Within r2SCAN+rVV10 on rescaled rev-vdW-DF2 geometries, an atomic O adlayer on the stepped Ru(10$\bar{1}$5) surface (O coverage of 4.9 atoms/nm²) (remark: the same calculation in rev-vdW-DF2 missed its lab check on pure metals) is found to have a ⟨E$_{ads}$⟩ per O, reference H$_2$O(g) − H$_2$(g), negative if exothermic of -0.62 eV. Within rev-vdW-DF2, a layer of atomic O on the Al-terminated γ-TiAl(110) surface (indices of the four-atom cell, 10.2 O atoms/nm²) (remark: this method missed its lab check on pure metals) is found to have a ⟨E$_{ads}$⟩ per O, reference H$_2$O(g) − H$_2$(g), negative if exothermic of -2.07 eV. Within r2SCAN+rVV10 on rescaled rev-vdW-DF2 geometries, a layer of atomic O on the Si/Ti-terminated C54-TiSi2(131) surface (axes a < b < c, 5.4 O atoms/nm²) (remark: the same calculation in rev-vdW-DF2 missed its lab check on pure metals) is found to have a ⟨E$_{ads}$⟩ per O, reference H$_2$O(g) − H$_2$(g), negative if exothermic of -1.78 eV.